Simulation summary

At the ωB97M-V//ωB97X-D3(BJ) level, gaseous VOF3 (name: trifluorooxovanadium) (remark: not checked against measurements; unsure, as CCSD(T) disagrees) shows a vertical electron affinity of 2.05 eV and an anion vertical detachment energy of 3.73 eV. According to PBE0-D3(BJ)//ωB97X-D3(BJ), gaseous CFCl (name: chlorofluoromethylene) (remark: not checked against measurements) has a vertical electron affinity of 0.70 eV and an anion vertical detachment energy of 1.73 eV. According to ωB97M-V//ωB97X-D3(BJ), gaseous Co(CO)2(NO) (name: dicarbonyl(nitrosyl)cobalt) (remark: not checked against measurements; spin-contaminated) has a vertical electron affinity of 1.13 eV and an adiabatic electron affinity of 1.56 eV. According to CCSD(T)//ωB97X-D3(BJ), gaseous BClBr2 (name: dibromochloroborane) (remark: not checked against measurements) has a vertical electron affinity of 0.11 eV, an adiabatic electron affinity of 0.79 eV and an anion vertical detachment energy of 1.86 eV. At the PBE0-D3(BJ)//ωB97X-D3(BJ) level, gaseous CoBr3 (name: cobalt tribromide) (remark: not checked against measurements; not a one-electron transition, so may not be a spectrum's first strong band) shows a vertical electron affinity of 4.01 eV and an anion vertical detachment energy of 4.60 eV. According to PBE0-D3(BJ)//ωB97X-D3(BJ), gaseous GeClI2 (name: chlorodiiodogermyl radical) (remark: not checked against measurements; probably a little low, as the bonds to iodine come out too short) has a vertical electron affinity of 2.90 eV and an anion vertical detachment energy of 3.99 eV. According to B2GP-PLYP-D3(BJ)//ωB97X-D3(BJ), gaseous RuBr (name: ruthenium monobromide) (remark: not checked against measurements; includes a large, rough spin-orbit shift; not a one-electron transition, so may not be a spectrum's first strong band) has a vertical electron affinity of 1.34 eV and an anion vertical detachment energy of 1.47 eV. According to PBE0-D3(BJ)//ωB97X-D3(BJ), gaseous AsOI (name: iodooxoarsenic) (remark: not checked against measurements; probably a little low, as the bonds to iodine come out too short) has a vertical electron affinity of 1.73 eV and an anion vertical detachment energy of 2.16 eV.